Simulation summary

With HSE12, we obtain for the Bi_Ti defect in Ti₃Sn (Pm3̄m) (site fraction 1/24) a DOS near E_F (about ±0.4 eV) of 0.718 states/eV per atom.